According to DFT-r2SCAN, the vacancy–H complex (V(O)–H(i)) in hafnium silicate (space group I4_1/amd) (charge -2, C1 symmetry) has a bond length H-Hf (the shortest at the defect, 96-site cell, one k-point) of 1.854 Å and a net spin moment of 1 μB.